When the sulfur–vacancy complex (S(N)–Va(Ga)) in gallium(III) nitride (charge 0, spin 1, about C1 symmetry, nucleus: Ga with 4 N at 1.93 to 1.96 Å, 1.93 Å from the atom with the most spin, the higher in isotropic coupling's size of 2 such) is calculated with HSE, the quadrupole coupling eQVzz/h of ⁶⁹Ga is 10.4 MHz, the field-gradient asymmetry η is 0.15, the net spin on the atom (in its Voronoi cell) is -0.007 electrons, the net s spin on the atom (in its PAW sphere) is -0.006 electrons, the net p spin on the atom (in its PAW sphere) is -0.012 electrons and the net d spin on the atom (in its PAW sphere) is 0.008 electrons.